* atomic Co adsorbed on Co/Si-terminated CoSi(100): rev-vdW-DF2 smallest bond length between Co of the adsorbate and Si of the surface 2.16 Å, minimum Co-Co bond length between adsorbate and surface 2.45 Å
* amorphous InZnO_x (In/Zn = 1/3), Zn atom (bonded to 4 O; 3.99 Å from the defect) (the lower in coupling of 2 such) at an O vacancy holding one H (charge -1; as H on metal; the missing O was bonded to 1 In and 3 Zn; nearest metals Zn at 1.5 Å, Zn at 1.7 Å, Zn at 1.8 Å, Zn at 2.6 Å and Zn at 2.9 Å): LAK on r²SCAN geometries (remark: such values missed their lab check; a learned potential made the glass; metals trap two of the electrons, and in HSE06 such forms are almost never as stable as charge +1) ⁶⁷Zn NQCC (C_Q) -20.8 MHz
* Ir in #225, freestanding 3-nm-thick (110)-oriented thin film, 22 atomic layers: r2SCAN meta-GGA N(E_F) 0.971 states/(eV atom)
* zb-Al0.75Sc0.25N:Ga with Ga on 16.7% of cation sites, stress-free, one quasi-random Al28Sc12Ga8N48 cell: r²SCAN+rVV10 volume per cation 22.94 Å3